Calculated properties

Crystal & System & Functional & Remark & Result \\
\hline
cubic In$_2$O$_3$ & $\mathrm{Zn_{In}}$-$\mathrm{V_{In}}$ complex, on the In site with 6 O neighbours at a mean 2.18 Å and the In site with 6 O neighbours at a mean 2.19 Å, net spin 2 μB at charge 0 and 1 μB at charge -1 & DFT-HSE06 & from an extrapolated curve; such values missed their lab check & relaxation energy (charge -1, from the geometry of charge 0) 1.81 eV; Huang Rhys factor (charge -1, from the geometry of charge 0) 57 \\
gaseous OSiMe3 & name: trimethylsiloxyl radical & binary-encounter-Bethe (BEB) theory on G0W0 levels//ωB97X-D3(BJ) & not checked against measurements & total electron-impact ionization cross section at 12 eV 0.173 Å²; total electron-impact ionization cross section at 15 eV 1.24 Å²; total electron-impact ionization cross section at 20 eV 4.56 Å²; total electron-impact ionization cross section at 30 eV 9.30 Å²; total electron-impact ionization cross section at 50 eV 13.2 Å²; total electron-impact ionization cross section at 70 eV 14.0 Å² \\